formula	symmetry	system	functional	remark	result
amorphous Ga-Zn-O with Ga:Zn = 2:1	-	O atom (bonded to 3 Ga at 1.84 to 1.93 Å) (the higher in coupling of 2 such), defect-free, melt-quenched sample 5	LAK on r²SCAN geometries	such values missed their lab check; a learned potential made the glass	C_Q(¹⁷O) 5.47 MHz
HCOOH(ads) → COOH(ads) + H(ads) on MeCp-covered Rh(211) (1.7 MeCp/nm²)	-	cell cross-section 1.78 nm^2	harmonic transition-state theory on optB88-vdW//rev-vdW-DF2	the same calculation in rev-vdW-DF2 missed its lab check on clean surfaces' barriers; the layer has a lower arrangement that the search missed; any barrier to entering the layer is left out; no saddle, as the path falls straight to the products	log10(reaction probability per collision from the gas) at 300 °C, site blocking by the layer ignored 0.0
RuO2	P42/mnm, tetragonal	C at an interstitial site, energetically most favorable site, C supplied by CH4 precursor, H2 given off	PBEsol on rescaled r²SCAN geometries	not checked against measurements; run without spin, though r2SCAN would give the crystal moments	solution energy without ZPE correction 4.30 eV; solution energy E_sol with r²SCAN ZPE 3.84 eV
gas-phase ion-pair formation e⁻ + MnCp(NH2) → MnCp⁺ + NH2⁻ + e⁻	-	-	CCSD(T)//ωB97X-D3(BJ)	not checked against measurements	thermochemical onset at 0 K 9.39 eV
adsorbed nickel cluster of 3 atoms on single-layer MoTe2	-	best structure from the search, no reaction with the substrate	r²SCAN+rVV10	this method missed its lab check; an atom lies within the surface; rests on an intact structure that is metastable against reacting with the surface; the flat form isn't level	energy per atom above the bulk-metal reference 1.11 eV; cohesive energy per atom of the adsorbed cluster, including its bonding to the surface, vs. free atoms (positive = bound) 3.74 eV
the reaction CH3CH2CH2* → CH3CHCH2* + H* on Pt(111)	-	-	optB88-vdW//rev-vdW-DF2	not checked against measurements	ΔE of reaction with adsorbates at infinite separation -0.26 eV
gas-phase abstraction Si(CH3)3(N(CH3)2) + NH2 → Si(CH2)(CH3)2(N(CH3)2) + NH3	-	-	ωB97X-D3(BJ)	-	Δ_rS(298 K, 1 bar) 5.4 J/(mol K); ΔZPVE from reactants to products 4.3 kJ/mol
amorphous 3:1:1 indium-gallium-zinc oxide	-	Zn atom (bonded to 4 O at 1.89 to 2.09 Å), defect-free, melt-quenched sample 6	LAK on r²SCAN geometries	such values missed their lab check; a learned potential made the glass	⁶⁷Zn quadrupole coupling C_Q (eQV_zz/h) -25.7 MHz
freestanding monolayer h-BN	-	one impact of a neutral 25 eV Ar atom, normal incidence, aimed 0.1 Å from the highest B atom, on a line passing 0.10 Å from an B at the top and 1.38 Å from an N at the top, slab at 0 K, depths below the host's highest atom, negative above it	r²SCAN molecular dynamics	one trajectory, not a mean	ΔE_pot at 72.9 fs 9.54 eV; ΔE_pot at 107.4 fs 13.38 eV; ΔE_pot at 149.3 fs 10.60 eV; ΔE_pot at 191.2 fs 11.86 eV
fluorinated ZnO(10-10) (wurtzite) with F at 11.9 per nm²	-	reacted SiHCl3 (split into Cl2HSi (on O) and Cl (on Zn)), θ = 0.75 nm⁻²	r²SCAN on r²SCAN+rVV10 geometries	the surface is metastable, as it has a lower form; other products may be lower	vacuum-level shift upon adsorption (vs. the adsorbate-free surface) -0.46 eV
α-PdCl2(110)	-	reaction Pd* + 2 Cl* + en(g) → Pd vacancy + PdCl2(en)(g) (en = ethylenediamine) at a top Pd atom (originally bonded to 4 Cl), 1.55 nm² cell	HSE06-D3(BJ)//r²SCAN+rVV10	not checked against measurements	overall reaction energy per removed atom 2.49 eV
Zn3MgSe4	P-43m, cubic	Zn-site Ge, atomically ordered alloy, each species in equilibrium with its pure elemental phase	HSE06 hybrid DFT	not checked against measurements	midgap formation energy 2.37 eV; favoured charge state with the Fermi energy at the middle of the band gap 1 e; defect formation energy of the +2 charge state for E_F at the valence band edge -0.14 eV; defect formation energy of the +1 charge state for E_F at the valence band edge 1.05 eV; defect formation energy of the 0 charge state for E_F at the valence band edge 2.44 eV
interstitial O near the interface of amorphous HfO2 on monolayer MoS2	-	3.7 Å into the amorphous HfO2 from interface 2, bonded to 1 Hf + 1 O at charge +1, bonded to 3 Hf at charge -2	TASK	one site in one model; shallow levels aren't counted; the defect moves or rebonds away from this site; its depth differs with its charge	stable charge state with the Fermi level at the VBM of monolayer MoS2 0.00 e; equilibrium charge state (E_F at the 1L-MoS2 CBM) -2 e
amorphous 2:1:3 indium-gallium-zinc oxide	-	O atom (bonded to 4 Zn at 1.92 to 2.05 Å), defect-free, melt-quenched sample 6	r²SCAN with semicore states	such values missed their lab check; a learned potential made the glass	C_Q(¹⁷O) 2.55 MHz
H–Si(100)(2×1) with one Si–H bond per dimer atom	-	band of the symmetric Si-C stretch of CH3 bonded to Si (one mode per cell) at the reacting site after the step Si-H* + SiMe3(NMe2) → Si-SiMe3* + HNMe2, supercell cross-section 1.2 nm²	rev-vdW-DF2	not checked against measurements; the product may have lower forms	IR intensity per cell with the field normal to the surface 4.6 km/mol
bare (101)-oriented anatase TiO2 substrate	-	ordered monolayer of the thiol C7H8S (R-SH → RS* + H*, R = benzyl, H* on a surface anion), coverage 3.45 molecules nm⁻², 2 per surface cell	r²SCAN+rVV10 on rev-vdW-DF2 geometries	not checked against measurements; protons moved, so the layer isn't quite the equation's product	per-molecule reaction energy ΔE_r (from the uncoated surface and gaseous reactant, ΔE_r < 0 favorable) -1.27 eV